(010) monoclinic strontium iron niobate surface (P2<sub>1</sub>/c), 11.1 Å thick by GGA-PBEsol (remark: not the ground state) -> largest single-site spin moment (m<sub>max</sub>) 3.772 μB
TiMn2O6 (P-31m) by PBEsol+SOC (remark: not the ground state) -> largest single-site spin moment (m<sub>max</sub>) 2.640 μB, magnitude of the largest atomic orbital magnetic moment 0.020 μB
V₂TiMoO₈ (001) surface (Immm), 9.8 Å slab by HSE06 -> largest single-site spin moment (m<sub>max</sub>) 1.556 μB
Ce2Cu2O2TeS (Imma) by HSE06 -> largest single-site spin moment (m<sub>max</sub>) 0.964 μB